Calculated properties

Compound  Space group  Case  Theory  Remark  Result
amorphous InGaZnO4 of low density (5.24 g/cm³)  -  Ga atom (bonded to 4 O; 3.77 Å from the defect) at an O vacancy (charge 0; the missing O was bonded to 2 In, 1 Ga and 1 Zn; nearest metals Ga at 1.6 Å, Zn at 1.7 Å, In at 2.5 Å, In at 3.2 Å and Ga at 3.8 Å)  LAK on r2SCAN geometries  such values missed their lab check; a learned potential made the glass  quadrupole coupling C_Q of ⁷¹Ga -5.5 MHz
stack of monoclinic HfO2(010) between Pt(111) electrodes  -  interface no. 2  LAK  one small model of the interface; run without spin; the same calculation in HSE06 failed its lab check  electron barrier from the Fermi level to the oxide's CBM 2.23 eV
an SnS-type monolayer of GeS  -  at +4% strain along the armchair axis with the other axis held, in a form with the cell's two metals shifted opposite ways, on the polar form's lattice  PBEsol  not checked against measurements  energy relative to the polar form 138.23 meV per 4-atom cell
the reaction Ti(N(CH3)2)2(NH)* + H* → Ti(N(CH3)2)(NH)* + HN(CH3)2* on N/Ti-terminated TiN(100)  -  -  RPBE//rev-vdW-DF2  this method puts whole depositions too far uphill  reaction energy (each species adsorbed separately) 0.51 eV
gas-phase dissociative ionization e⁻ + Mo(cod)(CO) → Mo(CO) + cod⁺ + 2 e⁻  -  cod: 1,5-cyclooctadiene  r2SCAN-D4//ωB97X-D3(BJ)  not checked against measurements; the double hybrid and the other functionals disagree  thermochemical threshold energy at 0 K 11.07 eV
monoclinic hafnium dioxide  No. 14  Ca incorporated on the Hf sublattice (Ca_Hf), charge -2, atom: O with 2 Hf at 1.96 to 2.04 Å and 1 Ca at 2.21 Å, 2.2 Å from the defect  HSE06 ΔSCF on r2SCAN geometries  such values missed their lab check  core-level O 1s binding-energy shift (relative to the same site in the perfect crystal) -1.08 eV; core-level O 1s binding-energy shift (relative to the mean over O's sites in the perfect crystal) -1.34 eV
amorphous oxide with a metal composition of In:Ga:Zn = 5:1:6  -  O atom (neighbours In at 2.10 Å (which has 5 O), In at 2.10 Å (5 O), In at 2.19 Å (5 O), In at 2.60 Å (6 O)), quenched sample no. 1, free of defects, convolved with a 1 eV broadening function, energies calibrated on the observed peak of ZnO  LAK with a full core hole on r2SCAN geometries  not checked against measurements; a learned potential made the glass  peak cross-section of the O K-edge absorption (1st of 4 peaks) 1.11 Mb; peak cross-section of the O K-edge absorption (2nd of 4 peaks) 0.80 Mb; peak cross-section of the O K-edge absorption (3rd of 4 peaks) 0.78 Mb; peak cross-section of the O K-edge absorption (4th of 4 peaks) 0.47 Mb
Al-doped monoclinic HfO2 (P21/c) with Al on 12.5% of cation sites and charge-compensating vacancies on 3.12% of O sites  -  σ = 0, single SQS configuration, Hf28Al4O62  LDA  not checked against measurements  mean optical permittivity 4.82
dissociation of adsorbed SiCl2CH2CHCH2 into adsorbed SiClCH2CHCH2 and an adsorbed Cl atom on Si-terminated IrSi(011) (axes b < a < c)  -  -  harmonic transition-state theory on rev-vdW-DF2  this method missed its lab check on barriers; no saddle was found on the path  log10 of the forward rate constant in s⁻¹ (200 °C) 13.0; log10 of the forward rate constant in s⁻¹ (300 °C) 13.1; log10 of the forward rate constant in s⁻¹ (400 °C) 13.1; log10 of the backward rate constant in s⁻¹ (300 °C, per site at unit coverages) 8.2
Ru adatom on hcp Ru(10-10)  -  non-reconstructed surface, lowest-γ termination  PBEsol  not checked against measurements  formation energy (against the bulk) 0.88 eV
the aqueous cleavage of the Si-O bond of Si(OH)2F-OSiH3 (a cluster model of SiO2) by HCl  -  3 further explicit waters, etchant at 1 mol/L, its parts already together, direct path with no adduct  LC-ωPBE-D3(BJ)/SMD//B3LYP-D4  this method missed its lab check  Gibbs energy barrier at 25 °C (largest rise from the reactants or any minimum reached first) 87.1 kJ/mol; log10 of the Eyring rate per bond in s⁻¹ (25 °C, 1 mol/L of preassociated etchant) -2.5
noncentrosymmetric orthorhombic Pca2₁ polymorph of Hf0.5Zr0.5O2  -  Hf16Zr16O64 SQS (one configuration), (001) film strained biaxially by +1%, collective polarization reversal, o-t-o path  LDA  not checked against measurements  switching barrier 62.4 meV per formula unit; spontaneous polarization (half the charge switched along c) 53.7 μC/cm²
N on O's site in amorphous In-Ga oxide (In:Ga = 1:5)  -  at an O site originally bonded to Ga at 1.87 Å, Ga at 1.94 Å, In at 2.16 Å  DD-PBE0  a learned potential made the glass; not checked against measurements, and a related check on crystals missed; a single hole may be bound too weakly; one site in one model  transition level below conduction band (0/-1) 2.12 eV; transition level above valence band (0/-1) 2.21 eV
2-atom iridium nucleus on the surface of monolayer MoS2  -  most stable configuration found, no reaction with the surface  r2SCAN+rVV10  this method missed its lab check; rests on an intact structure that is metastable against reacting with the surface  binding energy per atom against isolated adatoms (positive if bound) 0.60 eV; energy to detach one atom as an isolated adatom 1.21 eV; energy per atom relative to the bulk metal 3.78 eV; binding energy per atom against free atoms (positive if bound) 3.79 eV
gas-phase dissociative ionization e⁻ + BMe(OH2) → BMe⁺ + H2O + 2 e⁻  -  -  CCSD(T)//ωB97X-D3(BJ)  not checked against measurements  thermochemical threshold energy at 0 K 9.02 eV
gaseous MoHF4⁺  -  singlet, rearranged, cation of: tetrafluorohydridomolybdenum  ωB97X-D3(BJ)  lacks the spin-orbit correction  Mo-H distance 2.770 Å; shortest Mo-F distance 1.796 Å
Br atom elimination from GaFBr2 upon gas-phase electron capture to leave the GaFBr⁻ anion  -  -  PBE0-D3(BJ)//ωB97X-D3(BJ)  not checked against measurements  thermochemical threshold energy at 0 K 0.54 eV
otherwise adsorbate-free Si(001)-(2×1)  -  reaction SiH2* → SiH* + H* (decomposition of an adsorbed fragment; the group's H moves to a surface Si atom that is bonded to its site) bridging neighbouring atoms of two dimers in one row (Si and Si), cell cross-section 2.36 nm² parallel to the surface  r2SCAN+rVV10  the reference surface relaxed to a lower form  H-Si distance at the transition state (a bond that the reaction forms) 1.74 Å; Si-H distance at the transition state (a bond that the reaction breaks) 1.78 Å; lower bound on the transition state's imaginary frequency 521 cm-1
Mo at the Σ = 9 (221)[1-10] symmetric tilt grain boundary in fcc Cu  -  on Cu sites, solute coverage 1.3 atoms/nm²  r2SCAN + Landauer transport  this method missed its lab check on pure metals' clean boundaries; what a magnetic solute adds depends strongly on the functional; the functionals differ on the solute's moment; may not be converged  specific resistance of one spin channel alone (spin up) 1.03 fΩ m²; specific resistance of one spin channel alone (spin down) 1.06 fΩ m²
α-cristobalite SiO2(101) with 4.9 single silanols per nm²  -  Si atom (in a molecule with no bond to the surface; bonded to N and 3 C) of intact adsorbed SiMe3(NMe2), coverage 0.61 per nm²  r2SCAN ΔSCF on r2SCAN+rVV10 geometries  not checked against measurements  core-level Si 2p3/2 binding-energy shift (relative to Si bonded to N and 3 C in gaseous SiMe3(NMe2)) 0.26 eV; initial-state part of the Si 2p3/2 shift (relative to Si bonded to N and 3 C in gaseous SiMe3(NMe2)) 0.89 eV; final-state (screening) part of the Si 2p3/2 shift (relative to Si bonded to N and 3 C in gaseous SiMe3(NMe2)) -0.63 eV
cubic zirconium(IV) carbide (ZrC)  No. 225  Ru in solid solution, chemical-potential range limited by precipitation of the pure elements or by vacancies forming spontaneously, without other compounds as competing phases  RPBE on r2SCAN geometries  not checked against measurements  equilibrium activation energy of diffusion as an interstitial, from its most stable site (Zr-rich) 4.96 eV; equilibrium activation energy of diffusion as an interstitial, from its most stable site (C-rich) 5.83 eV
hexagonal osmium (Os)  No. 194  W in solid solution  r²SCAN  this method missed its lab check on differences between solutes  equilibrium activation energy of diffusion by vacancies, from its most stable site 6.50 eV
4-atom Cu cluster on bare Si0.5Ge0.5(100), with buckled dimers (p(2×2))  -  most stable configuration found, no reaction with the surface  PBEsol  the same calculation in r2SCAN+rVV10 missed its lab check  binding energy per atom against isolated adatoms (positive if bound) 0.52 eV; energy per atom relative to the bulk metal 0.63 eV; binding energy per atom against free atoms (positive if bound) 3.45 eV; energy to split into adsorbed clusters of 2 and 2 atoms 0.58 eV
B-tantalum(V) oxide  No. 15  interstitial K atom (K_i)  r²SCAN  -  Bader charge of the K atom (defect charge +1) 0.77 e; Bader charge of the K atom (defect charge 0) 0.76 e
RhH(CO)3 + H2O → RhH2(OH)(CO)3 (gas phase, oxidative addition)  -  -  CCSD(T)//ωB97X-D3(BJ)  the same calculation in ωB97M-V missed its lab check on activation energies; its basis overbinds saddles with such heavy atoms, so the barrier is probably too low  activation enthalpy at 298 K (from separated reactants, singlet path) 152.1 kJ/mol
hexagonal Ti3Rh2In3  No. 189  crystal structure from r2SCAN  LAK  -  product ρλ of resistivity and mean free path (constant mean free path, along a) 48.6 ×10⁻¹⁶ Ω m²; product ρλ of resistivity and mean free path (constant mean free path, along c) 18.4 ×10⁻¹⁶ Ω m²; product ρλ of resistivity and mean free path (constant mean free path, from the conductivity's mean over directions) 31.4 ×10⁻¹⁶ Ω m²
tetragonal SrPdSn3  No. 107  crystal structure from r2SCAN  r2SCAN + Boltzmann transport with a constant mean free path  this method missed its lab check; a component's sign depends on the scattering that is assumed; the bands' parts of the mean Hall coefficient nearly cancel, so unequal scattering could change even its sign  ordinary weak-field Hall coefficient at 295 K (negative if electron-like) (field along a) -0.963 ×10⁻¹⁰ m³/C; ordinary weak-field Hall coefficient at 295 K (negative if electron-like) (field along c) 4.70 ×10⁻¹⁰ m³/C; ordinary weak-field Hall coefficient at 295 K (negative if electron-like) (averaged over directions) 0.924 ×10⁻¹⁰ m³/C
H-precovered 4H-SiC(000-1) surface with bilayer steps, bare only where the reaction needs open sites  -  reaction C3H8(g) → CH(CH3)2* + H* (dissociative adsorption; CH(CH3)2 goes to the Si atom and H to the C atom) at an atom of a step's edge and the lower terrace's nearest (bare Si and bare C), cell cross-section 2.62 nm² parallel to the surface  HSE06-D3(BJ)//r2SCAN+rVV10  r2SCAN+rVV10 missed its lab check on barriers  activation barrier (from the adsorbed state) 0.56 eV; transition-state energy (relative to the separated reactants) 0.13 eV; reverse barrier 2.99 eV; overall barrier (largest rise from any state to a later one) 0.56 eV
the gas-phase dissociative electron attachment e⁻ + La(NH2) → La⁻ + NH2  -  -  PBE0-D3(BJ)//ωB97X-D3(BJ)  not checked against measurements; an atom's spin-orbit lowering may be too small  thermochemical threshold energy at 0 K 3.53 eV
CuAu-I Ga0.5Al0.5As  -  interstitial H atom (H_i), ordered phase of the alloy  DD-RSH-CAM  -  distance from the H atom to its nearest neighbour, As (charge +1) 1.53 Å; distance from the H atom to its nearest neighbour, Al (charge -1) 1.81 Å
the aqueous cleavage of the Si-N bond of Si(NH2)2(OH)-NHSiH3 (a cluster model of silicon nitride) by water  -  3 further explicit waters, in pure water, associative path  r2SCAN-D4/SMD//B3LYP-D4  this method missed its lab check; in ωB97M-V/SMD it lies below a neighboring minimum, so is no barrier from that side  Gibbs energy of the second transition state relative to the separated reactants (2 H transfers, 25 °C) 38.6 kJ/mol; Gibbs energy of the fourth transition state relative to the separated reactants (H transfer, 25 °C) 9.9 kJ/mol
single gas-phase pair of neutral Be and La atoms  -  lowest-energy state found, with respect to the isolated atoms  scalar-relativistic MP2  not checked against measurements  interaction energy (0.125 Å apart) 10283.2 eV; interaction energy (0.15 Å apart) 7501.0 eV; interaction energy (0.2 Å apart) 4367.7 eV; interaction energy (0.25 Å apart) 2717.8 eV; interaction energy (0.3 Å apart) 1791.7 eV; interaction energy (0.35 Å apart) 1246.5 eV